When the Ga₅Ba₆O(10-14) surface (R-3c) (terminated by a half layer of Ba, with Ba and 2 Ga beneath) is calculated with r2SCAN, the work function is 2.37 eV. We ran r2SCAN on the Sn₂BeMgP₄(112) surface (I-4) (terminated by P (out of 3 P), with P beneath) and found that its work function is 4.96 eV.